DFT results

Compound, Symmetry, Method, Result
Ba3SrSn2, Ibam, r2SCAN meta-GGA, Ba-projected ⟨ω_ph⟩ 64 1/cm; Sr-projected ⟨ω_ph⟩ 99 1/cm; Sn-projected ⟨ω_ph⟩ 81 1/cm
AgHg2GaS4 (silver mercury gallium sulfide), #121, r2SCAN meta-GGA, Ag-projected ⟨ω_ph⟩ 67 1/cm; Hg-projected ⟨ω_ph⟩ 54 1/cm; Ga-projected ⟨ω_ph⟩ 177 1/cm; S-projected ⟨ω_ph⟩ 249 1/cm
YVO3 (yttrium vanadium oxide), #15, r²SCAN+U, Y-projected ⟨ω_ph⟩ 175 1/cm; V-projected ⟨ω_ph⟩ 308 1/cm; O-projected ⟨ω_ph⟩ 418 1/cm
Er3NiAl3Ge2 (erbium nickel aluminum germanide), #189, r2SCAN meta-GGA, Er-projected ⟨ω_ph⟩ 110 1/cm; Ni-projected ⟨ω_ph⟩ 157 1/cm; Al-projected ⟨ω_ph⟩ 249 1/cm; Ge-projected ⟨ω_ph⟩ 167 1/cm